{"compound": "Zr5Te4(100) deposited on MgSc2S4(110)", "method": "r2SCAN+rVV10", "shortest film–substrate distance [Å]": 2.60, "interface dipole [eV]": -0.87}